First-principles data

Bi3AsS6 (space group P21/m) by G0W0 from r2SCAN (with r2SCAN's spin-orbit coupling added) → computed least direct gap by G0W0 with spin-orbit coupling 1.16 eV, computed excess of the least direct gap over the band gap by G0W0 with spin-orbit coupling 0.11 eV
FeO₄RhZn (space group Imma), start: r²SCAN by spin-polarised G0W0 from r2SCAN → margin from the conduction edge up to the lowest empty d level by G0W0 from r2SCAN 0.00 eV
Cu₂Se₃SiTeZn (space group Cm) by r2SCAN+rVV10 → computed band gap 0.68 eV
wurtzite-derived beryllium silicon nitride, interstitial F (Fᵢ) by r2SCAN → binding energy of one added F atom -2.38 eV, volume that one added F atom takes up 12.5 Å³, change of the cell's net moment with one F atom added 1 μB
ordered Mg₀.₅Cd₀.₅Se (space group P-4m2), temperature: 300, carriers: electrons, doping: 19 by AMSET in r2SCAN with spin-orbit coupling → mobility of electrons at 300 K by AMSET 204 cm²/(V s), Seebeck coefficient with 10¹⁹ electrons per cm³ at 300 K by AMSET -115 μV/K, peak power factor with electrons at 300 K by AMSET 4.9 μW/(cm K²)
ordered W₀.₅Mo₀.₅ (space group Cmmm), (131) slab by r2SCAN → surface energy 3.44 J/m2
Sc35InSb18P18 (space group P3m1) by r2SCAN → density 4.64 g/cm³, energy above competing phases 47 meV/atom, cohesive energy 4.81 eV/atom, states at Fermi level 0.27 per eV per atom
GeSi₂V₅ (space group I4/mcm), (213) slab by r2SCAN → work function 4.37 eV
Hf₃Te₂ (space group P-3m1) by r2SCAN+rVV10 → net moment 0.00 μB/atom
ordered Ga₀.₂Al₀.₈Sb (space group Imm2), atoms: as cut by G0W0 from r2SCAN → computed band gap by G0W0 1.78 eV; vs expt.: Ga0.2Al0.8Sb (alloy, F-43m): band gap 1.49 eV (300 K, cast ingot, p-type 8.6e17 to 2.8e18 cm-3, optical)
CuLa₂S₄ (space group P2₁/c) by r2SCAN → energy of formation -1.90 eV/atom
MgPt₅Si (space group P4/mmm) by r2SCAN → bulk modulus 211 GPa